Computed values

We ran PET-OMAD-S (machine-learned potential) on Cu1 N4 Sc2 Si1 (P-6m2) (remark: without LO-TO splitting) and found that its highest optical phonon frequency at Γ is 642 1/cm.
When Pr$_2$CuO$_4$ (praseodymium cuprate) (I4/mmm) (-3% uniaxial strain parallel to [100]) is calculated with DFT (PBEsol) (remark: doubtful: the cells may be in different spin or electronic states, so their differences needn't come from the stated change), the near-Fermi-level density of states (DOS, window half-width ≈ 0.2 eV) is 1.744 states/eV per atom.